r2SCAN run on Ta₅Ge₂Si in I4/mcm, #140 finished: formation enthalpy = -0.50 eV per atom
evGW0 from r²SCAN run on monoclinic LaTaO₄ finished: minimum direct band gap (evGW0) = 5.97 eV
r²SCAN+DMFT at 600 K with a fixed double counting run on FeB in Cmcm, #63, double counting: fixed, kelvin: 600 finished: percentage of magnetic-ion-derived states at the poorer edge of the DMFT gap E_g, reported as 0 if E_g is zero or set by a wide band = 0.00 %
r2SCAN run on (0 0 1)-oriented sarcopside-type Mg₃(PO₄)₂ surface finished: ionisation energy = 8.28 eV
r2SCAN run on (1 1 0)-oriented MoMn₂FeSn₈ surface in P422, #89 (remark: on the second side of (110), next to Mn and Mo) finished: H₂ dissociated-state energy with the fragments next to each other (r2SCAN meta-GGA) = -1.07 eV
r2SCAN run on Ni2B in I4/mcm finished: mass density = 8.32 g/cm³, E_compound − E_competing phases = -21 meV/atom, atomization energy per atom = 5.43 eV per atom, DOS at E_F = 0.57 per eV per atom; vs expt.: density = 7.9 g/cm³ (CuAl2 type)
r²SCAN+U+rVV10 run on Mn₃O₂(TeO₃)₂ in C2, #5 finished: E_exf = 34.6 meV/Å², E_exf (no vdW term) = 16.9 meV/Å²
r²SCAN+rVV10 run on Ta₃MoS₈ in Pm, #6 finished: formation enthalpy = -1.11 eV per atom